DFT results

A Ta atom (bonded to 5 F, and to Ru of the surface) of intact adsorbed TaF5 on bare Ru(0001) surface (surface coverage 0.99 nm⁻²) was studied in PBEsol ΔSCF on r²SCAN+rVV10 geometries (remark: not checked against measurements; less sure for a transition metal in a compound), where its E_B(Ta 4f7/2) + Φ(adsorbate-free surface) − E_B(Ta 4f7/2 of Ta bonded to 5 F in gas-phase TaF5) equals -4.79 eV.
Within transition-state theory on HSE06-D3(BJ)//r²SCAN+rVV10, bis(acetylacetonato)dioxomolybdenum adsorbed on a-Si3N4 slab terminated by NH2 (4.3 nm⁻²) and NH (4.3 nm⁻²) (supercell area 2.33 nm², p_gas = 10 Pa) (remark: not checked against measurements; one patch of a glass that a learned potential made; the slab has a lower form) is found to have a log10 of the equilibrium fractional coverage by the intact molecule at 250 °C, ignoring reactions of -3.3.
A Ga atom (bonded to 4 O; 2.72 Å from the defect) at an O vacancy (charge +2; the missing O was bonded to 2 In, 1 Ga and 1 Zn; nearest metals Zn at 2.1 Å, In at 2.5 Å, In at 2.5 Å, Ga at 2.7 Å and In at 3.5 Å) in amorphous In-Ga-Zn oxide (In:Ga:Zn = 3:1:1) was studied in r²SCAN (remark: such values missed their lab check; a learned potential made the glass; includes a lasting rearrangement of the glass), where its ⁷¹Ga NMR quadrupolar coupling parameter C_Q equals 22.1 MHz and its η (EFG) equals 0.11.
Within DD-r²SCAN + one-dimensional multiphonon theory with HSE06 coupling, a vacancy of O in HfZrO4 (Pc) (on the O site with 2 Hf + 1 Zr neighbours at a mean 2.11 Å, net spin 0 μB at charge +2 and 1 μB at charge +1) (remark: from an extrapolated curve; near or past the s-wave limit, so it only shows fast capture; such values missed their lab check badly, and real capture can be far faster) is found to have a direct NMP electron capture cross section, 300 K, charge state +2 of 4.5e-16 cm².
O-doped wurtzite Al0.75Sc0.25N with O on 6.25% of anion sites and charge-compensating vacancies on 2.08% of cation sites ((0001) film, biaxial strain ε = -1%, one quasi-random cation arrangement in an Al35Sc12N45O3 cell) was studied in LDA (remark: the same calculation in r2SCAN+rVV10 missed its lab check), where its ordinary component of the high-frequency dielectric tensor, E ⊥ c equals 4.99 and its high-frequency relative permittivity ε_∞ along c equals 5.18.
Within PBEsol ΔSCF on r²SCAN+rVV10 geometries, a surface Ge atom (bonded to 2 Ge and Si; 0.2 Å above the adsorbate-free surface's top heavy atom) beside reacted 1,3-dimethylimidazol-2-ylidene (turned into C5H9N2 (with H from the slab, with no bond to the surface)) on Si0.5Ge0.5(100)-(2×1), with one H on each dimer atom (coverage 0.82 per nm²) (remark: one random arrangement of the alloy; a 3p hole stands in for the 3d one; other products may be lower) is found to have a Ge 3d5/2 core ionization energy (relative to the vacuum level of the surface with no adsorbate, calibrated using one experimental peak) of 33.33 eV and a binding energy offset of the germanium 3d5/2 photoemission peak from the substrate's own peak of -0.36 eV.
A Ga atom (bonded to 4 O; 2.42 Å from the defect) at an O vacancy (charge +2; the missing O was bonded to 1 Ga and 3 Zn; nearest metals Zn at 2.2 Å, Zn at 2.4 Å, Ga at 2.4 Å, Zn at 2.6 Å and Ga at 3.1 Å) in a-In–Ga–Zn–O with cation ratio In:Ga:Zn = 1:1:4 was studied in LAK on r²SCAN geometries (remark: such values missed their lab check; a learned potential made the glass), where its ⁷¹Ga NMR quadrupolar coupling parameter C_Q equals 24.1 MHz.
Within r²SCAN ΔSCF on r²SCAN+rVV10 geometries, an O atom (bonded to H and C) of intact adsorbed acetic acid on bare MgO (100) substrate (surface coverage 0.71 nm⁻²) (remark: not checked against measurements; at best metastable, as a reacted form is lower) is found to have an initial-state part of the O 1s shift (relative to O bonded to H and C in gaseous AcOH) of 0.94 eV.
Within LAK on r²SCAN geometries, the metal with the most spin at interstitial H (charge 0; with a neutral H atom or a hole on O) in amorphous InZnO_x (In/Zn = 1/3) (remark: a learned potential made the glass; the isotropic part lacks core polarization; such forms are almost never the stable ones; some sites aren't minima in HSE06; most sites ionize in HSE06) is found to have an isotropic ⁶⁷Zn hyperfine coupling (mean over 11 sites where that is Zn) of -33.0 MHz, an isotropic ⁶⁷Zn hyperfine coupling (lowest of 11 sites where that is Zn) of -60.0 MHz, an isotropic ⁶⁷Zn hyperfine coupling (highest of 11 sites where that is Zn) of 32.0 MHz and a scatter (1σ) of the isotropic ⁶⁷Zn hyperfine coupling (over 11 sites where that is Zn) of 26 MHz.
The reaction Si-CH3 + HCl → Si-Cl + CH4 of one molecule with one Si-CH3 bond in amorphous SiC:H with a hydrogen content of 42 at.% (simulation cell Si40C44H60) (for cleavage of one typical Si–C bond of length 1.89 Å, Si center bound to 4 C, departing C bound to 3 H and 1 Si, angles at C of 111°, 111° and 112° to the bond) was studied in transition-state theory on r²SCAN+rVV10 (remark: not checked against measurements; the glass is a bond-switching model; no tunnelling or back reaction), where its lg A at 900 °C (prefactor A in s⁻¹, incl. ZPVE contribution) equals 12.7.
Within r²SCAN on r²SCAN+rVV10 geometries, a slab model of the monoclinic ZrO2 (-111) surface (P21/c, free-standing, 5 cation layers) (2 H2O adsorbed on each surface per 44 Å² cell) (remark: the same calculation in r2SCAN+rVV10 missed its lab check) is found to have an E_surf (mean of both faces, relative to the crystal and free H2O at 0 K) of 0.20 J/m^2 and an E_ads per H2O on the clean slab (negative if exothermic) of -1.296 eV.
an isolated pair of neutral Ba and La atoms (lowest electronic state found, head-on collision, by centre-of-mass energy) was studied in scalar-relativistic LDA (remark: not checked against measurements), where its apsis of the collision at 1000 eV equals 0.747 Å and its apsis of the collision at 3000 eV equals 0.537 Å.
an interstitial N2 molecule in amorphous In-Zn oxide (In:Zn = 1:2) (at a site beside a void where it rests at charge 0 as an N2 molecule, with N bonded to no metal, and N bonded to Zn at 2.29 Å, Fermi level at the conduction band minimum, against N2 gas) was studied in DD-PBE0 (remark: a learned potential made the glass; not checked against measurements; without dispersion; one site in one model), where its E_form, charge state 0 equals 2.69 eV.
Within HSE, wurtzite-structure AlN containing 25 at.% magnesium and 25 at.% silicon relative to total cations (unstressed, disorder represented by a single Al24Mg12Si12N48 quasirandom cell) is found to have a c-axis longitudinal acoustic velocity with piezoelectric stiffening of 10.62 km/s.
Within GGA-PBEsol, Ge solute substituting for W at the screw dislocation with Burgers vector 1/2⟨111⟩ in W (Im-3m, cubic) (Burgers vector b = 1/2⟨111⟩, ξ = ⟨111⟩, linear defect density of 1 per 8.2 Å) (remark: the same calculation in r2SCAN missed its lab check) is found to have a defect–dislocation interaction energy, with attraction counted as positive of 0.90 eV.
Within non-spin-polarized r²SCAN+rVV10//rev-vdW-DF2 in VASP, the reaction RhH(CO)4* → RhH(CO)3* + CO* on Rh(111) (remark: the same calculation in rev-vdW-DF2 missed its lab check; these minima needn't be the lowest) is found to have a forward activation energy from the local minimum immediately preceding the transition state of 0.017 eV and a reverse activation barrier from the local minimum immediately after the transition state of 0.386 eV.
Within r²SCAN+rVV10, the etch step (*Si)2(*SiH)Si(CH3) + HF(g) → (*Si)2SiF(CH3) + *SiH2 (HF breaking the Si-Si dimer bond) on Si(100)-(2×1), with one H on each dimer atom (1.18 nm² cell) is found to have a zero-point contribution to the activation barrier measured from the adsorbed reactant of -0.13 eV, a ZPE correction to the transition-state energy relative to the separated reactants of -0.08 eV, a zero-point energy correction to the adsorption energy prior to reaction of 0.05 eV and a ΔZPE_rxn (separated reactants → product) of 0.03 eV.
A recoiling N atom in AlN (P63mc) (wurtzite structure, bonded to 4 Al, 192-atom cell at 0 K, kicked along [0.19 0.81 -1 0.17], 14° from pointing at a bonded neighbour, on a line that passes 0.4 Å from the Al atom 1.8 Å ahead, one trajectory after a recoil of 61.6 eV) was studied in r²SCAN molecular dynamics, where its t(E_pot,max) equals 69.1 fs, its distance between the recoiling atom and its original site at the time of maximum PE equals 4.00 Å, its minimum Al–Al pair separation r_min attained in the simulation box equals 1.72 Å, its Al–N distance of closest approach in the simulation cell equals 1.00 Å and its minimum N–N pair separation r_min attained in the simulation box equals 1.29 Å.
Within HSE, an interstitial hydrogen atom neighboring a substitutional hafnium impurity at the silicon site in alpha-quartz SiO2 (P3221, trigonal) (total spin moment of 0 μB in the +1 charge state and 1 μB in the 0 charge state) (remark: one charge is never the lowest (negative U); such values missed their lab check) is found to have a relaxation energy in charge state +1, from the equilibrium geometry of charge state 0 of 2.01 eV, an electron–phonon coupling strength (Huang–Rhys factor) in charge state +1, from the geometry of charge state 0 of 69, an effective vibrational energy ħΩ of the charge +1 state along the +1/0 configuration coordinate of 25 meV, a relaxation energy in charge state 0, from the equilibrium geometry of charge state +1 of 1.58 eV, an electron–phonon coupling strength (Huang–Rhys factor) in charge state 0, from the geometry of charge state +1 of 51 and an effective vibrational energy ħΩ of the charge 0 state along the +1/0 configuration coordinate of 26 meV.
Within ωB97X-D3(BJ), gaseous As(NCO)3⁺ (doublet, cation of: tris(isocyanato)arsine) is found to have a r(As-N) (center to ligand) of 1.762 Å and a bond angle ∠(N–As–N) of 106 deg.
Within HSE, an O vacancy with 2 neighboring O replaced by 2 N, near the a-SiO2/a-InGaZnO4 interface (at a depth of 1.3 Å in amorphous InGaZnO4 from interface 1) (remark: one site in one model; this method missed its lab check) is found to have an isotropic 14N hyperfine splitting constant of the atom bearing the most spin density, in the +4 charge state of 13.6 MHz.
CH2C(O)CC(CH)O* → CH2C(O)CCO* + CH* on Ir(211) was studied in r²SCAN+rVV10//rev-vdW-DF2 (remark: the same calculation in rev-vdW-DF2 missed its lab check), where its intrinsic activation energy of the surface step, from the adsorbed reactant equals 1.38 eV.
An O atom (bonded to 3 In and 1 Zn at 1.98 to 2.38 Å) in a-In–Ga–Zn–O with cation ratio In:Ga:Zn = 4:2:3 (quenched structure 4, no defects) was studied in r²SCAN with semicore states (remark: such values missed their lab check; a learned potential made the glass), where its ¹⁷O quadrupolar coupling constant C_Q equals 2.60 MHz.
gaseous Ga(OAc)3⁻ (doublet, rearranged, anion of: tris(acetato)gallium) was studied in ωB97X-D3(BJ), where its zero-point energy E_ZP equals 4.176 eV.